Relaxed structures from a DFT study of IrCl(CO)3 adsorbed on Si-terminated IrSi(011) (axes b < a < c) precovered with 19.1 Ir per nm²

They can include metastable forms and reference structures, such as a clean host or a free molecule. Learned potentials proposed many of the starting structures, and made any amorphous part.

A slab (C3ClIr79O3Si48), relaxed in rev-vdW-DF2 with the first 48 atoms held:
134
Lattice="13.176 0 0 -5.5698 11.9409 0 0 0 27.5" pbc="T T F"
Si 6.923 2.416 6
Si -0.296 2.818 6
Si 2.237 5.401 6
Si 8.194 5.803 6
Si -2.449 8.386 6
Si 3.507 8.788 6
Si 6.04 11.371 6
Si -1.179 11.774 6
Ir 0.398 0.6 6.788
Ir 4.62 2.107 6.788
Ir 8.888 3.585 6.788
Ir -0.066 5.092 6.788
Ir 4.201 6.571 6.788
Ir 8.423 8.078 6.788
Ir -0.485 9.556 6.788
Ir 3.737 11.063 6.788
Ir 6.696 0.194 7.05
Ir 10.963 1.672 7.05
Ir 2.009 3.179 7.05
Ir 6.277 4.657 7.05
Ir -2.677 6.164 7.05
Ir 1.59 7.643 7.05
Ir 5.812 9.15 7.05
Ir -3.096 10.628 7.05
Si 2.703 0.961 7.837
Si 8.66 1.364 7.837
Si 11.193 3.947 7.837
Si 3.973 4.349 7.837
Si 6.506 6.932 7.837
Si -0.713 7.334 7.837
Si 1.82 9.917 7.837
Si 7.777 10.319 7.837
Si 12.434 0.724 8.916
Si 5.215 1.126 8.916
Si 7.747 3.709 8.916
Si 0.528 4.111 8.916
Si 3.061 6.694 8.916
Si 9.018 7.096 8.916
Si -1.625 9.68 8.916
Si 4.331 10.082 8.916
Ir 10.131 0.415 9.704
Ir 1.222 1.894 9.704
Ir 5.444 3.401 9.704
Ir 9.712 4.879 9.704
Ir 0.758 6.386 9.704
Ir 5.025 7.864 9.704
Ir -3.929 9.371 9.704
Ir 0.339 10.849 9.704
Ir 7.532 1.526 9.904
Ir 7.091 5.952 9.929
Ir -1.842 7.508 9.917
Ir -1.369 3.012 10.024
Ir 2.861 4.49 9.959
Ir 2.445 8.977 10.031
Ir 6.664 10.457 10.002
Ir -2.28 11.909 9.951
Si -1.232 5.347 10.719
Si 2.588 11.296 10.727
Si 3.544 2.245 10.796
Si 9.496 2.664 10.764
Si 4.816 5.63 10.818
Si 7.316 8.218 10.844
Si 0.123 8.635 10.788
Si -4.526 11.588 10.828
Si 8.583 5.093 11.729
Si 0.094 2.014 11.809
Si 6.075 2.556 11.836
Si 1.365 5.385 11.814
Si -0.809 11.02 11.75
Si 5.168 11.336 11.825
Si 3.946 7.951 11.856
Si -3.321 8.569 11.868
Ir 6.8 0.348 12.527
Ir 2.064 3.208 12.533
Ir 1.54 7.636 12.548
Ir 10.896 1.66 12.553
Ir 6.324 4.858 12.641
Ir -2.594 6.365 12.591
Ir -0.621 4.197 12.667
Ir 5.886 9.236 12.711
Ir 3.197 10.117 12.691
Ir 8.258 2.795 12.771
Ir -1.123 8.803 12.823
Ir -3.063 10.866 12.782
Ir 4.263 1.458 12.933
Ir 3.63 5.76 12.947
Ir 7.426 11.787 12.898
Ir 8.032 7.403 12.975
Si 8.874 0.613 13.676
Si -0.488 6.593 13.685
Si 8.176 9.63 13.785
Si 2.054 1.063 13.866
Si 4.555 3.623 13.886
Si 10.599 3.651 13.928
Si 1.221 9.62 13.949
Si 5.91 6.873 13.999
Ir 8.757 5.02 14.103
Ir -0.581 11.071 14.146
Ir -0.005 2.166 14.4
Ir 3.932 8.089 14.469
Ir 11.064 0.561 15.012
Ir 1.676 6.538 14.979
Ir 2.253 3.991 15.095
Ir -0.238 4.703 15.219
Ir -2.628 8.206 15.238
Ir 3.555 10.675 15.213
Ir 6.593 2.249 15.349
Ir 5.977 9.93 15.378
Ir 6.328 4.958 15.47
Ir -2.933 10.983 15.526
Ir -5.38 11.741 15.721
Ir 8.375 6.768 15.872
Ir 8.829 1.294 15.976
Ir 11.006 2.931 16.044
Ir 10.593 5.517 15.99
Ir 3.891 5.838 15.97
Ir -0.504 7.232 16.042
Ir 1.254 11.444 16.024
Ir 4.576 0.686 16.114
Ir 2.158 1.634 16.096
Ir 1.682 8.868 16.053
Ir 8.394 9.28 16.062
Ir 4.412 3.193 16.253
Ir 8.572 3.841 16.447
Ir 5.976 7.627 16.404
Ir -0.786 9.812 16.394
C 3.619 6.063 17.884
Ir 5.488 5.182 18.053
C 6.362 7.054 18.318
Cl 7.684 4.077 18.552
O 2.807 6.487 18.635
O 6.806 7.598 19.265
C 5.037 4.78 19.845
O 4.736 4.512 20.922

A slab (C3ClIr79O3Si48), relaxed in rev-vdW-DF2 with the first 48 atoms held:
134
Lattice="13.176 0 0 -5.5698 11.9409 0 0 0 27.5" pbc="T T F"
Si 6.923 2.416 6
Si -0.296 2.818 6
Si 2.237 5.401 6
Si 8.194 5.803 6
Si -2.449 8.386 6
Si 3.507 8.788 6
Si 6.04 11.371 6
Si -1.179 11.774 6
Ir 0.398 0.6 6.788
Ir 4.62 2.107 6.788
Ir 8.888 3.585 6.788
Ir -0.066 5.092 6.788
Ir 4.201 6.571 6.788
Ir 8.423 8.078 6.788
Ir -0.485 9.556 6.788
Ir 3.737 11.063 6.788
Ir 6.696 0.194 7.05
Ir 10.963 1.672 7.05
Ir 2.009 3.179 7.05
Ir 6.277 4.657 7.05
Ir -2.677 6.164 7.05
Ir 1.59 7.643 7.05
Ir 5.812 9.15 7.05
Ir -3.096 10.628 7.05
Si 2.703 0.961 7.837
Si 8.66 1.364 7.837
Si 11.193 3.947 7.837
Si 3.973 4.349 7.837
Si 6.506 6.932 7.837
Si -0.713 7.334 7.837
Si 1.82 9.917 7.837
Si 7.777 10.319 7.837
Si 12.434 0.724 8.916
Si 5.215 1.126 8.916
Si 7.747 3.709 8.916
Si 0.528 4.111 8.916
Si 3.061 6.694 8.916
Si 9.018 7.096 8.916
Si -1.625 9.68 8.916
Si 4.331 10.082 8.916
Ir 10.131 0.415 9.704
Ir 1.222 1.894 9.704
Ir 5.444 3.401 9.704
Ir 9.712 4.879 9.704
Ir 0.758 6.386 9.704
Ir 5.025 7.864 9.704
Ir -3.929 9.371 9.704
Ir 0.339 10.849 9.704
Ir 7.53 1.53 9.898
Ir 7.091 5.948 9.93
Ir -1.84 7.509 9.919
Ir -1.37 3.011 10.021
Ir 2.861 4.492 9.959
Ir 2.441 8.97 10.045
Ir 6.668 10.461 10.011
Ir -2.274 11.91 9.952
Si -1.23 5.347 10.722
Si 2.58 11.299 10.716
Si 3.544 2.252 10.796
Si 9.489 2.668 10.762
Si 4.826 5.622 10.825
Si 7.326 8.215 10.836
Si 0.122 8.63 10.813
Si -4.514 11.589 10.819
Si 8.591 5.1 11.73
Si 0.093 2.008 11.805
Si 6.08 2.597 11.843
Si 1.365 5.392 11.818
Si -0.807 11.023 11.761
Si 5.155 11.324 11.819
Si 3.935 7.937 11.853
Si -3.303 8.579 11.868
Ir 6.786 0.363 12.51
Ir 10.896 1.654 12.533
Ir 2.049 3.199 12.521
Ir -2.58 6.376 12.602
Ir 1.543 7.633 12.607
Ir -0.626 4.19 12.667
Ir 6.345 4.897 12.686
Ir 5.872 9.211 12.701
Ir 3.175 10.127 12.686
Ir 8.27 2.799 12.776
Ir -3.058 10.881 12.788
Ir 4.269 1.479 12.925
Ir 3.629 5.746 12.922
Ir -1.114 8.819 12.859
Ir 7.407 11.758 12.857
Ir 8.051 7.41 12.961
Si 8.878 0.587 13.625
Si -0.482 6.579 13.706
Si 8.187 9.635 13.768
Si 2.073 1.076 13.875
Si 4.634 3.61 13.949
Si 10.594 3.647 13.92
Si 5.916 6.943 14.013
Si 1.205 9.652 13.977
Ir 8.754 5.026 14.107
Ir -0.603 11.111 14.172
Ir -0.009 2.126 14.373
Ir 3.86 8.074 14.433
Ir 11.048 0.531 14.982
Ir 1.695 6.476 15.016
Ir 2.4 3.972 15.089
Ir -0.185 4.647 15.204
Ir 3.542 10.66 15.217
Ir -2.614 8.206 15.264
Ir 5.96 9.909 15.331
Ir 6.45 2.217 15.457
Ir 6.309 4.894 15.472
Ir -2.953 10.961 15.537
Ir -5.401 11.721 15.721
Ir 8.792 1.296 15.895
Ir 8.418 6.739 15.896
Ir 10.998 2.886 16.024
Ir 10.624 5.46 15.988
Ir 3.949 5.878 15.997
Ir 8.368 9.255 16.043
Ir 1.24 11.437 16.013
Ir 2.126 1.626 16.113
Ir -0.498 7.184 16.051
Ir 1.675 8.839 16.057
Ir 4.522 0.622 16.245
Ir 6.068 7.559 16.271
Ir 8.551 3.805 16.429
Ir -0.785 9.791 16.395
Ir 4.334 3.147 16.597
C 3.763 6.22 17.92
Ir 5.564 5.285 18.106
C 4.639 3.465 18.561
Cl 7.778 4.134 18.56
O 2.96 6.725 18.633
O 4.378 2.929 19.577
C 5.784 6.07 19.808
O 5.906 6.597 20.822

A slab (C3ClIr79O3Si48), relaxed in rev-vdW-DF2 with the first 48 atoms held:
134
Lattice="13.176 0 0 -5.5698 11.9409 0 0 0 27.5" pbc="T T F"
Si 6.923 2.416 6
Si -0.296 2.818 6
Si 2.237 5.401 6
Si 8.194 5.803 6
Si -2.449 8.386 6
Si 3.507 8.788 6
Si 6.04 11.371 6
Si -1.179 11.774 6
Ir 0.398 0.6 6.788
Ir 4.62 2.107 6.788
Ir 8.888 3.585 6.788
Ir -0.066 5.092 6.788
Ir 4.201 6.571 6.788
Ir 8.423 8.078 6.788
Ir -0.485 9.556 6.788
Ir 3.737 11.063 6.788
Ir 6.696 0.194 7.05
Ir 10.963 1.672 7.05
Ir 2.009 3.179 7.05
Ir 6.277 4.657 7.05
Ir -2.677 6.164 7.05
Ir 1.59 7.643 7.05
Ir 5.812 9.15 7.05
Ir -3.096 10.628 7.05
Si 2.703 0.961 7.837
Si 8.66 1.364 7.837
Si 11.193 3.947 7.837
Si 3.973 4.349 7.837
Si 6.506 6.932 7.837
Si -0.713 7.334 7.837
Si 1.82 9.917 7.837
Si 7.777 10.319 7.837
Si 12.434 0.724 8.916
Si 5.215 1.126 8.916
Si 7.747 3.709 8.916
Si 0.528 4.111 8.916
Si 3.061 6.694 8.916
Si 9.018 7.096 8.916
Si -1.625 9.68 8.916
Si 4.331 10.082 8.916
Ir 10.131 0.415 9.704
Ir 1.222 1.894 9.704
Ir 5.444 3.401 9.704
Ir 9.712 4.879 9.704
Ir 0.758 6.386 9.704
Ir 5.025 7.864 9.704
Ir -3.929 9.371 9.704
Ir 0.339 10.849 9.704
Ir 7.535 1.529 9.92
Ir 7.112 5.959 9.937
Ir -1.846 7.501 9.914
Ir -1.364 3.007 10.023
Ir 2.864 4.503 10.012
Ir 2.442 8.978 10.023
Ir 6.661 10.455 9.997
Ir -2.28 11.908 9.953
Si -1.234 5.339 10.727
Si 2.582 11.301 10.731
Si 3.531 2.239 10.802
Si 9.503 2.663 10.779
Si 4.855 5.645 10.764
Si 7.314 8.229 10.837
Si 0.117 8.636 10.779
Si -4.522 11.58 10.827
Si 0.108 1.998 11.814
Si 6.074 2.538 11.846
Si 8.579 5.054 11.753
Si 1.327 5.375 11.812
Si 3.944 7.973 11.814
Si -0.792 11.024 11.763
Si 5.176 11.341 11.828
Si -3.301 8.559 11.862
Ir 1.528 7.646 12.544
Ir 6.8 0.355 12.583
Ir 10.905 1.666 12.567
Ir 2.084 3.213 12.625
Ir 6.267 4.846 12.614
Ir -2.575 6.356 12.594
Ir -0.605 4.177 12.671
Ir 5.911 9.233 12.713
Ir 3.205 10.127 12.681
Ir 8.257 2.797 12.796
Ir 3.568 5.758 12.78
Ir -1.108 8.786 12.824
Ir -3.049 10.835 12.792
Ir 4.255 1.397 12.914
Ir 8.055 7.357 12.941
Ir 7.442 11.771 12.906
Si 8.912 0.586 13.682
Si 4.398 3.633 13.729
Si -0.475 6.568 13.687
Si 2.025 1.038 13.836
Si 8.186 9.589 13.761
Si 10.632 3.658 13.977
Si 5.978 6.863 14.026
Si 1.243 9.583 13.963
Ir 8.796 5.017 14.121
Ir -0.56 11.022 14.174
Ir 3.889 8.001 14.348
Ir -0.063 2.114 14.421
Ir 11.068 0.449 15.016
Ir 1.672 6.441 14.96
Ir 6.633 2.018 15.222
Ir 2.026 3.824 15.249
Ir -2.679 8.005 15.229
Ir 3.533 10.581 15.216
Ir -0.388 4.667 15.27
Ir 6.386 4.733 15.382
Ir 5.918 9.748 15.425
Ir 3.939 5.529 15.509
Ir -2.936 10.843 15.517
Ir 7.769 11.584 15.697
Ir 8.842 1.161 16.026
Ir 4.427 3.069 15.988
Ir 8.274 6.696 15.992
Ir -0.476 7.185 16.037
Ir 8.386 9.171 16.037
Ir 2.123 1.445 16.095
Ir 10.973 2.815 16.058
Ir 1.662 8.769 16.053
Ir 1.255 11.323 16.123
Ir 4.567 0.558 16.152
Ir 5.723 7.375 16.301
Ir 8.483 3.674 16.384
Ir 10.588 5.453 16.354
Ir -0.804 9.72 16.41
C -2.511 5.408 18.293
Ir 8.571 5.535 18.337
Cl 5.805 6.258 18.337
O -1.748 5.326 19.193
C 8.604 7.103 19.41
C 8.371 4.282 19.745
O 8.642 8.047 20.065
O 8.202 3.501 20.572

A slab (C3ClIr79O3Si48), relaxed in rev-vdW-DF2 with the first 48 atoms held:
134
Lattice="13.176 0 0 -5.5698 11.9409 0 0 0 27.5" pbc="T T F"
Si 6.923 2.416 6
Si -0.296 2.818 6
Si 2.237 5.401 6
Si 8.194 5.803 6
Si -2.449 8.386 6
Si 3.507 8.788 6
Si 6.04 11.371 6
Si -1.179 11.774 6
Ir 0.398 0.6 6.788
Ir 4.62 2.107 6.788
Ir 8.888 3.585 6.788
Ir -0.066 5.092 6.788
Ir 4.201 6.571 6.788
Ir 8.423 8.078 6.788
Ir -0.485 9.556 6.788
Ir 3.737 11.063 6.788
Ir 6.696 0.194 7.05
Ir 10.963 1.672 7.05
Ir 2.009 3.179 7.05
Ir 6.277 4.657 7.05
Ir -2.677 6.164 7.05
Ir 1.59 7.643 7.05
Ir 5.812 9.15 7.05
Ir -3.096 10.628 7.05
Si 2.703 0.961 7.837
Si 8.66 1.364 7.837
Si 11.193 3.947 7.837
Si 3.973 4.349 7.837
Si 6.506 6.932 7.837
Si -0.713 7.334 7.837
Si 1.82 9.917 7.837
Si 7.777 10.319 7.837
Si 12.434 0.724 8.916
Si 5.215 1.126 8.916
Si 7.747 3.709 8.916
Si 0.528 4.111 8.916
Si 3.061 6.694 8.916
Si 9.018 7.096 8.916
Si -1.625 9.68 8.916
Si 4.331 10.082 8.916
Ir 10.131 0.415 9.704
Ir 1.222 1.894 9.704
Ir 5.444 3.401 9.704
Ir 9.712 4.879 9.704
Ir 0.758 6.386 9.704
Ir 5.025 7.864 9.704
Ir -3.929 9.371 9.704
Ir 0.339 10.849 9.704
Ir 7.537 1.537 9.91
Ir 7.094 5.938 9.945
Ir -1.836 7.501 9.938
Ir -1.374 3.018 10.045
Ir 2.861 4.503 9.969
Ir 2.439 8.975 10.041
Ir 6.664 10.464 9.976
Ir -2.281 11.906 9.953
Si 2.58 11.309 10.721
Si 3.541 2.254 10.768
Si 9.496 2.662 10.805
Si -1.231 5.337 10.785
Si 4.832 5.624 10.815
Si 7.344 8.214 10.801
Si 0.142 8.61 10.828
Si -4.542 11.601 10.807
Si 8.597 5.083 11.732
Si -0.821 10.983 11.723
Si 0.059 2.024 11.824
Si 6.083 2.586 11.832
Si 1.342 5.456 11.842
Si 3.897 7.937 11.838
Si 5.149 11.38 11.821
Si -3.287 8.552 11.853
Ir 6.8 0.364 12.541
Ir 2.027 3.196 12.5
Ir 5.854 9.157 12.565
Ir 10.885 1.706 12.653
Ir 6.297 4.902 12.738
Ir -2.574 6.372 12.665
Ir 1.548 7.722 12.711
Ir 3.226 10.142 12.655
Ir 8.238 2.826 12.817
Ir -0.6 4.247 12.796
Ir -1.13 8.793 12.839
Ir -3.096 10.874 12.759
Ir 7.364 11.758 12.826
Ir 4.245 1.463 12.893
Ir 3.582 5.767 12.882
Ir 8.051 7.423 12.941
Si 8.863 0.627 13.718
Si 2.026 1.065 13.837
Si 4.535 3.625 13.791
Si -0.42 6.562 13.787
Si 8.217 9.63 13.773
Si 5.844 7.002 13.924
Si 10.616 3.719 14.04
Si 1.308 9.804 14.012
Ir 8.703 5.083 14.094
Ir -0.642 11.081 14.082
Ir -0.037 2.105 14.407
Ir 3.794 8.056 14.474
Ir 2.356 4.067 14.945
Ir 11.045 0.562 15.094
Ir 1.733 6.499 15.107
Ir 6.09 10.03 15.109
Ir -2.699 8.195 15.247
Ir 3.591 10.659 15.23
Ir 6.641 2.273 15.31
Ir -0.133 4.586 15.432
Ir 6.322 5.027 15.504
Ir -3.029 11.005 15.487
Ir 10.598 5.486 15.87
Ir 1.202 11.49 15.914
Ir 4.531 0.779 15.977
Ir 8.814 1.276 16.035
Ir 8.355 6.74 15.974
Ir -5.396 11.848 15.995
Ir 2.147 1.7 16.055
Ir 4.449 3.284 16.128
Ir -0.569 7.259 16.075
Ir 6.011 7.7 16.132
Ir 8.314 9.272 16.099
Ir 10.981 2.906 16.159
Ir 1.618 8.926 16.249
Ir 8.544 3.852 16.329
Ir -0.868 9.858 16.335
Ir 3.982 5.935 16.372
Cl 0.549 4.487 17.815
Ir 1.517 6.712 17.76
C 2.677 8.362 17.896
C 4.418 5.641 18.127
O 3.487 8.829 18.613
O 4.687 5.482 19.243
C 0.841 7.046 19.481
O 0.384 7.266 20.515
